First-principles data

- In at the Σ13 (510)[001] symmetric tilt grain boundary in fcc Cu, substituting on the most open Cu site, one solute atom per 0.98 nm²: r2SCAN (remark: this method missed its lab check) segregation energy relative to a substitutional site in bulk Cu (negative = favorable segregation) -1.20 eV